Formula	Space group	Functional	Unit-cell parameter a [angstrom]	c-axis length [angstrom]	Theoretical density [g/cm³]	Mean nearest-neighbour distance [angstrom]	Smallest first-neighbour distance of sulfur [angstrom]	Maximum distance from S to its first-shell neighbors [angstrom]
Pb2SSe	R-3m, No. 166	PBEsol	4.244	20.79	8.073	2.982	2.962	2.962